Relaxed structures from a DFT study of interstitial As at the 90° Shockley partial in Si (Fd-3m)

They can include metastable forms and reference structures, such as a clean host or a free molecule. Learned potentials proposed many of the starting structures, and made any amorphous part.

The defect in the dipole's cell (AsSi576, charge -1), relaxed in r2SCAN:
577
Lattice="18.8602 -18.9094 0.0129 21.0645 18.9094 -0.0214 0 0 15.3992" pbc="T T T"
Si 19.654 -16.148 0.013
Si 21.84 -15.35 0.016
Si 21.743 -12.994 0.01
Si 17.316 -12.185 0.006
Si 23.926 -12.17 0.01
Si 17.273 -9.821 0.006
Si 23.891 -9.832 0.007
Si 19.496 -9.044 0.007
Si 19.518 -6.684 0.01
Si 26.094 -6.727 0
Si 28.302 -5.986 0.019
Si 8.259 -5.888 0.004
Si 15.069 -5.887 0.001
Si 21.743 -5.899 0.009
Si 28.321 -3.663 0.019
Si 34.766 -3.575 0.022
Si 15.162 -3.523 0.002
Si 21.847 -3.54 0.013
Si 3.681 -2.762 0.018
Si 17.434 -2.75 0.005
Si 24.079 -2.751 0.01
Si 17.731 -0.402 0.013
Si 1.1 0.399 0.033
Si 19.969 0.4 -0.001
Si 27.084 2.66 -0.009
Si 7.347 2.79 0
Si 20.262 2.75 0.005
Si 13.747 2.897 0.017
Si 22.516 3.536 0.005
Si 15.954 3.612 0.008
Si 29.398 5.814 -0.001
Si 16.019 5.948 0.01
Si 22.633 5.896 0.004
Si 18.23 6.718 0.004
Si 24.885 6.661 0.009
Si 24.903 9.031 -0.001
Si 11.643 9.071 -0.007
Si 18.249 9.065 0.007
Si 27.14 9.814 0.006
Si 13.84 9.859 0.03
Si 20.459 9.853 -0.001
Si 20.42 12.209 -0.001
Si 27.105 12.192 -0.007
Si 15.996 12.987 0.009
Si 22.632 12.992 -0.006
Si 22.537 15.352 -0.006
Si 18.082 16.155 0.001
Si 30.491 -2.847 0.068
Si 3.36 -0.4 0.081
Si 7.633 0.426 0.07
Si 13.801 12.202 0.064
Si 13.343 0.617 0.263
Si 11.132 0.619 1.256
Si 31.268 0.424 1.725
Si 11.715 -3.425 1.803
Si 30.763 2.741 1.805
Si 10.582 2.87 1.76
Si 16.342 -16.128 1.931
Si 18.542 -15.339 1.938
Si 18.433 -12.982 1.933
Si 25.032 -12.959 1.921
Si 13.973 -12.165 1.93
Si 20.637 -12.199 1.933
Si 13.934 -9.798 1.923
Si 20.595 -9.845 1.931
Si 27.191 -9.814 1.908
Si 22.8 -9.053 1.934
Si 29.41 -9.082 1.93
Si 9.434 -9.049 1.934
Si 16.162 -9.022 1.934
Si 29.393 -6.759 1.94
Si 16.178 -6.657 1.938
Si 22.815 -6.707 1.935
Si 9.434 -6.645 1.923
Si 18.419 -5.891 1.936
Si 25.026 -5.936 1.931
Si 11.684 -5.824 1.864
Si 25.105 -3.593 1.936
Si 4.835 -3.542 1.946
Si 18.512 -3.531 1.941
Si 14.05 -2.699 1.907
Si 20.758 -2.747 1.932
Si 21.027 -0.397 1.922
Si 33.439 -0.423 1.9
Si 23.295 0.381 1.883
Si 37.723 0.419 1.917
Si 23.626 2.727 1.914
Si 4.086 2.76 1.931
Si 16.968 2.76 1.936
Si 25.925 3.467 1.911
Si 6.236 3.608 1.904
Si 19.195 3.55 1.932
Si 32.947 3.604 1.881
Si 12.715 3.734 1.921
Si 26.024 5.846 1.916
Si 19.303 5.906 1.928
Si 12.739 6.041 1.93
Si 32.819 5.952 1.921
Si 21.531 6.695 1.924
Si 8.35 6.772 1.862
Si 14.951 6.751 1.932
Si 28.279 8.989 1.919
Si 14.951 9.081 1.94
Si 21.561 9.056 1.924
Si 23.789 9.838 1.92
Si 17.15 9.862 1.928
Si 17.109 12.207 1.928
Si 23.758 12.204 1.92
Si 19.304 13 1.923
Si 25.982 13 1.919
Si 19.204 15.353 1.918
Si 21.395 16.146 1.915
Si 21.09 18.507 1.922
Si 31.557 -5.891 2
Si 27.32 -2.854 1.965
Si 33.682 -2.774 1.955
Si 7.057 -2.709 1.953
Si 27.596 -0.525 1.981
Si 14.523 -0.371 2.007
Si 4.489 0.413 2.001
Si 16.738 0.406 1.959
Si 28.299 6.583 1.965
Si 31.494 -3.524 2.072
Si 6.799 -0.342 2.106
Si 29.442 0.432 3.1
Si 11.232 -0.342 3.461
Si 9.475 3.686 3.695
Si 26.083 -9.084 3.842
Si 12.781 -9.018 3.839
Si 12.794 -6.623 3.821
Si 8.309 -3.394 3.85
Si 10.655 -2.649 3.751
Si 36.677 -0.388 3.847
Si 26.437 0.31 3.836
Si 1.11 0.404 3.849
Si 34.437 0.423 3.824
Si 13.688 2.785 3.825
Si 34.052 2.776 3.829
Si 29.382 2.907 3.765
Si 22.527 3.537 3.838
Si 36.266 3.572 3.839
Si 22.641 5.901 3.841
Si 9.457 6.01 3.764
Si 31.593 6.641 3.835
Si 18.212 6.696 3.85
Si 24.894 6.667 3.83
Si 18.238 9.048 3.847
Si 24.92 9.046 3.836
Si 20.448 9.84 3.847
Si 27.163 9.839 3.834
Si 20.411 12.198 3.845
Si 27.15 12.235 3.836
Si 22.621 12.983 3.842
Si 22.518 15.341 3.84
Si 18.104 16.157 3.846
Si 19.659 -16.145 3.866
Si 21.843 -15.345 3.868
Si 15.097 -12.975 3.855
Si 21.739 -12.995 3.86
Si 17.314 -12.194 3.861
Si 23.93 -12.201 3.856
Si 10.558 -9.874 3.852
Si 23.885 -9.861 3.856
Si 17.272 -9.833 3.856
Si 19.492 -9.056 3.858
Si 26.073 -6.762 3.858
Si 19.512 -6.699 3.858
Si 28.287 -6.064 3.87
Si 15.052 -5.86 3.861
Si 21.731 -5.914 3.859
Si 8.322 -5.81 3.856
Si 28.276 -3.766 3.894
Si 21.82 -3.561 3.856
Si 34.797 -3.577 3.864
Si 15.121 -3.486 3.869
Si 3.656 -2.77 3.861
Si 24.04 -2.789 3.857
Si 17.411 -2.736 3.867
Si 3.341 -0.408 3.867
Si 17.705 -0.387 3.923
Si 24.232 -0.438 3.852
Si 13.427 0.428 3.899
Si 19.969 0.401 3.874
Si 26.965 2.635 3.861
Si 20.272 2.751 3.853
Si 7.303 2.892 3.855
Si 15.903 3.56 3.855
Si 29.409 5.63 3.855
Si 15.996 5.913 3.854
Si 11.649 6.777 3.851
Si 11.641 9.097 3.858
Si 13.849 9.853 3.858
Si 13.821 12.186 3.875
Si 16.009 12.985 3.854
Si 30.407 -2.91 4.101
Si 7.71 0.602 4.122
Si 29.755 -0.824 4.961
Si 9.911 0.609 5.125
Si 10.453 2.852 5.627
Si 11.704 -3.435 5.737
Si 27.512 -0.679 5.671
Si 33.432 -0.443 5.74
Si 32.779 5.886 5.749
Si 28.273 6.613 5.713
Si 8.362 6.743 5.715
Si 16.334 -16.141 5.791
Si 18.535 -15.349 5.795
Si 18.428 -12.992 5.789
Si 25.029 -12.949 5.795
Si 13.94 -12.205 5.774
Si 20.633 -12.21 5.789
Si 20.584 -9.858 5.787
Si 13.914 -9.829 5.762
Si 27.195 -9.836 5.762
Si 9.428 -9.054 5.771
Si 22.788 -9.075 5.782
Si 29.401 -9.075 5.798
Si 16.148 -9.046 5.778
Si 29.397 -6.757 5.809
Si 9.43 -6.654 5.778
Si 16.172 -6.679 5.776
Si 22.79 -6.736 5.787
Si 24.996 -5.982 5.786
Si 18.414 -5.905 5.782
Si 11.676 -5.832 5.758
Si 25.017 -3.658 5.797
Si 4.819 -3.56 5.775
Si 18.513 -3.547 5.782
Si 27.212 -2.965 5.802
Si 20.758 -2.754 5.783
Si 33.704 -2.803 5.79
Si 7.026 -2.713 5.766
Si 14.009 -2.692 5.817
Si 21.018 -0.402 5.797
Si 4.325 0.404 5.82
Si 16.577 0.414 5.848
Si 23.242 0.401 5.781
Si 37.768 0.413 5.758
Si 30.644 2.603 5.812
Si 23.594 2.746 5.775
Si 4.089 2.769 5.78
Si 16.953 2.756 5.783
Si 19.189 3.544 5.775
Si 25.871 3.519 5.754
Si 32.85 3.512 5.757
Si 6.244 3.627 5.799
Si 12.665 3.587 5.753
Si 12.71 5.932 5.76
Si 19.3 5.904 5.774
Si 26 5.883 5.761
Si 14.918 6.71 5.775
Si 21.531 6.687 5.767
Si 21.559 9.048 5.768
Si 28.266 9.007 5.757
Si 14.934 9.054 5.782
Si 17.144 9.83 5.771
Si 23.788 9.825 5.762
Si 17.114 12.174 5.766
Si 23.752 12.191 5.763
Si 19.306 12.989 5.771
Si 25.975 12.983 5.759
Si 19.214 15.344 5.768
Si 21.406 16.144 5.77
Si 21.149 18.512 5.77
Si 31.611 -6.038 5.852
Si 31.593 -3.731 5.907
Si 6.532 -0.377 5.879
Si 14.257 -0.331 5.947
Si 31.263 0.342 6.249
Si 9.815 -0.374 7.309
Si 10.403 -2.682 7.594
Si 26.621 0.329 7.597
Si 34.509 0.356 7.643
Si 26.999 2.682 7.648
Si 9.471 3.673 7.586
Si 9.448 5.994 7.641
Si 19.664 -16.148 7.719
Si 21.847 -15.347 7.719
Si 15.075 -12.995 7.703
Si 21.75 -12.991 7.713
Si 17.297 -12.202 7.711
Si 23.932 -12.164 7.713
Si 10.545 -9.872 7.7
Si 17.26 -9.838 7.708
Si 23.9 -9.824 7.71
Si 12.78 -9.055 7.688
Si 19.483 -9.055 7.71
Si 26.107 -9.046 7.688
Si 12.807 -6.669 7.669
Si 19.504 -6.695 7.713
Si 26.121 -6.709 7.705
Si 8.256 -5.887 7.7
Si 15.061 -5.895 7.703
Si 21.728 -5.91 7.712
Si 28.336 -5.947 7.728
Si 21.815 -3.551 7.718
Si 28.374 -3.605 7.735
Si 34.81 -3.634 7.692
Si 8.181 -3.514 7.694
Si 15.157 -3.528 7.704
Si 3.683 -2.765 7.717
Si 17.426 -2.752 7.707
Si 24.04 -2.766 7.714
Si 17.719 -0.401 7.719
Si 24.344 -0.415 7.666
Si 36.73 -0.408 7.678
Si 1.122 0.4 7.747
Si 19.952 0.403 7.706
Si 34.018 2.702 7.686
Si 7.348 2.787 7.699
Si 20.254 2.753 7.708
Si 13.748 2.897 7.715
Si 29.325 3.415 7.65
Si 22.506 3.541 7.701
Si 36.231 3.549 7.694
Si 15.956 3.615 7.705
Si 29.356 5.814 7.664
Si 22.627 5.9 7.697
Si 16.019 5.952 7.703
Si 31.606 6.633 7.676
Si 11.652 6.735 7.683
Si 18.231 6.718 7.701
Si 24.878 6.668 7.687
Si 24.899 9.036 7.694
Si 11.648 9.054 7.692
Si 18.249 9.065 7.701
Si 13.858 9.805 7.727
Si 20.46 9.847 7.696
Si 27.137 9.812 7.683
Si 20.422 12.203 7.696
Si 27.103 12.19 7.688
Si 16.022 12.941 7.694
Si 22.634 12.987 7.693
Si 22.538 15.346 7.693
Si 18.107 16.135 7.694
Si 30.598 -2.872 7.843
Si 3.374 -0.403 7.788
Si 7.631 0.424 7.77
Si 13.838 12.129 7.76
Si 13.346 0.616 7.962
Si 31.181 -0.64 8.385
Si 11.134 0.617 8.954
Si 33.356 -0.611 9.429
Si 11.714 -3.424 9.503
Si 10.583 2.868 9.46
Si 16.339 -16.144 9.628
Si 18.539 -15.343 9.637
Si 18.432 -12.987 9.632
Si 25.033 -12.964 9.622
Si 13.898 -12.257 9.625
Si 20.638 -12.198 9.633
Si 13.89 -9.864 9.62
Si 20.598 -9.843 9.631
Si 27.188 -9.827 9.608
Si 16.129 -9.063 9.634
Si 29.406 -9.107 9.627
Si 9.43 -9.045 9.626
Si 22.804 -9.045 9.634
Si 29.397 -6.79 9.635
Si 16.157 -6.686 9.638
Si 22.824 -6.696 9.633
Si 9.431 -6.64 9.62
Si 18.401 -5.907 9.638
Si 25.038 -5.917 9.626
Si 11.682 -5.823 9.563
Si 25.116 -3.566 9.629
Si 4.832 -3.544 9.647
Si 18.497 -3.543 9.645
Si 33.748 -2.908 9.638
Si 20.743 -2.752 9.64
Si 14.048 -2.698 9.608
Si 21.008 -0.398 9.632
Si 27.535 -0.442 9.571
Si 23.268 0.393 9.598
Si 37.729 0.405 9.619
Si 30.367 2.648 9.642
Si 23.612 2.739 9.618
Si 4.092 2.757 9.632
Si 16.967 2.766 9.639
Si 32.734 3.375 9.598
Si 25.911 3.485 9.606
Si 6.24 3.605 9.604
Si 19.196 3.553 9.639
Si 12.716 3.73 9.621
Si 32.721 5.795 9.599
Si 19.302 5.91 9.631
Si 25.992 5.862 9.611
Si 12.742 6.035 9.63
Si 28.256 6.621 9.615
Si 14.958 6.736 9.637
Si 21.532 6.695 9.626
Si 8.349 6.762 9.562
Si 28.267 9.021 9.613
Si 21.559 9.056 9.626
Si 23.788 9.836 9.621
Si 17.157 9.85 9.631
Si 17.119 12.193 9.633
Si 23.756 12.202 9.623
Si 19.312 12.988 9.625
Si 25.981 12.998 9.617
Si 19.212 15.339 9.62
Si 21.4 16.14 9.617
Si 21.097 18.501 9.627
Si 31.594 -6.037 9.71
Si 27.333 -2.801 9.651
Si 7.055 -2.711 9.653
Si 14.522 -0.369 9.711
Si 4.493 0.41 9.709
Si 16.736 0.41 9.667
Si 14.961 9.06 9.65
Si 31.577 -3.721 9.761
Si 6.801 -0.344 9.81
Si 29.731 0.349 9.866
Si 11.231 -0.341 11.161
Si 34.306 0.344 11.418
Si 9.475 3.681 11.396
Si 15.075 -13.005 11.544
Si 10.548 -9.869 11.547
Si 26.088 -9.075 11.538
Si 12.776 -9.029 11.536
Si 12.788 -6.629 11.518
Si 8.307 -3.393 11.55
Si 10.653 -2.647 11.45
Si 24.285 -0.405 11.54
Si 36.601 -0.409 11.496
Si 26.512 0.354 11.504
Si 34.007 2.711 11.499
Si 13.687 2.786 11.528
Si 36.229 3.539 11.517
Si 22.638 5.901 11.549
Si 9.457 6.004 11.464
Si 31.613 6.637 11.531
Si 24.891 6.669 11.545
Si 24.917 9.048 11.543
Si 27.157 9.847 11.54
Si 27.146 12.242 11.538
Si 22.62 12.981 11.547
Si 22.516 15.339 11.545
Si 18.108 16.147 11.544
Si 19.666 -16.146 11.559
Si 21.849 -15.344 11.563
Si 21.743 -12.993 11.557
Si 17.298 -12.209 11.553
Si 23.933 -12.197 11.555
Si 23.89 -9.855 11.554
Si 17.265 -9.845 11.552
Si 19.488 -9.058 11.554
Si 19.514 -6.699 11.555
Si 26.082 -6.749 11.55
Si 28.296 -6.051 11.55
Si 15.047 -5.867 11.561
Si 21.737 -5.904 11.556
Si 8.32 -5.807 11.555
Si 28.309 -3.745 11.556
Si 34.815 -3.612 11.589
Si 15.117 -3.49 11.57
Si 21.834 -3.549 11.554
Si 3.654 -2.772 11.563
Si 24.059 -2.759 11.551
Si 17.407 -2.738 11.571
Si 3.337 -0.411 11.573
Si 17.707 -0.387 11.63
Si 1.104 0.401 11.556
Si 13.425 0.429 11.601
Si 19.975 0.401 11.59
Si 26.988 2.688 11.562
Si 20.276 2.752 11.561
Si 7.304 2.889 11.556
Si 29.323 3.434 11.593
Si 22.535 3.537 11.555
Si 15.902 3.56 11.561
Si 29.358 5.828 11.573
Si 15.998 5.912 11.565
Si 18.213 6.698 11.557
Si 11.649 6.769 11.551
Si 11.642 9.086 11.558
Si 18.237 9.051 11.559
Si 13.858 9.816 11.579
Si 20.449 9.84 11.554
Si 13.838 12.138 11.609
Si 20.41 12.197 11.554
Si 16.017 12.958 11.569
Si 30.448 -2.887 11.658
Si 7.712 0.6 11.824
Si 29.86 -0.626 11.988
Si 9.912 0.609 12.826
Si 27.717 -0.608 13.256
Si 10.452 2.852 13.329
Si 11.703 -3.432 13.435
Si 33.435 -0.429 13.436
Si 37.697 0.403 13.432
Si 32.881 3.529 13.443
Si 8.361 6.745 13.412
Si 16.336 -16.142 13.463
Si 18.538 -15.35 13.477
Si 18.429 -12.991 13.48
Si 25.029 -12.948 13.493
Si 13.954 -12.195 13.467
Si 20.634 -12.204 13.482
Si 13.92 -9.821 13.459
Si 20.592 -9.848 13.481
Si 27.194 -9.833 13.458
Si 22.798 -9.058 13.477
Si 29.401 -9.071 13.489
Si 9.434 -9.045 13.475
Si 16.155 -9.04 13.474
Si 29.386 -6.752 13.496
Si 16.178 -6.674 13.474
Si 22.811 -6.711 13.481
Si 9.432 -6.646 13.476
Si 31.586 -5.987 13.53
Si 18.421 -5.9 13.479
Si 25.019 -5.94 13.474
Si 11.677 -5.828 13.456
Si 4.818 -3.559 13.477
Si 25.077 -3.601 13.479
Si 18.525 -3.542 13.48
Si 27.289 -2.897 13.463
Si 33.688 -2.789 13.486
Si 7.026 -2.713 13.467
Si 14.008 -2.691 13.517
Si 20.774 -2.749 13.484
Si 21.062 -0.399 13.499
Si 4.325 0.405 13.52
Si 23.306 0.395 13.496
Si 31.242 0.369 13.492
Si 23.623 2.744 13.488
Si 30.656 2.687 13.458
Si 4.088 2.769 13.479
Si 16.954 2.754 13.486
Si 19.189 3.544 13.479
Si 25.915 3.5 13.498
Si 6.244 3.627 13.498
Si 12.663 3.589 13.456
Si 12.709 5.934 13.464
Si 19.302 5.904 13.479
Si 25.996 5.873 13.481
Si 32.797 5.898 13.453
Si 14.918 6.709 13.489
Si 21.533 6.687 13.476
Si 28.252 6.652 13.492
Si 21.56 9.048 13.475
Si 28.266 9.04 13.472
Si 14.934 9.052 13.508
Si 17.14 9.837 13.487
Si 23.789 9.826 13.471
Si 17.107 12.183 13.494
Si 23.753 12.192 13.467
Si 19.299 12.996 13.478
Si 25.974 12.986 13.464
Si 19.204 15.353 13.479
Si 21.398 16.147 13.473
Si 21.103 18.511 13.459
Si 31.551 -3.661 13.554
Si 6.532 -0.378 13.581
Si 14.256 -0.33 13.648
Si 16.576 0.413 13.55
Si 9.815 -0.374 15.009
Si 10.404 -2.682 15.294
As 30.112 -0.5 15.334
Si 26.794 0.296 15.311
Si 9.47 3.678 15.287
Si 9.447 6.001 15.34
Si 15.099 -12.966 15.4
Si 10.558 -9.852 15.401
Si 26.095 -9.058 15.383
Si 12.794 -9.038 15.387
Si 12.814 -6.657 15.366
Si 8.183 -3.515 15.394
Si 24.454 -0.409 15.376
Si 36.683 -0.39 15.384
Si 34.46 0.419 15.366
Si 34.082 2.775 15.365
Si 29.423 3.415 15.366
Si 36.284 3.58 15.369
Si 11.651 6.747 15.383
Si 31.639 6.662 15.385
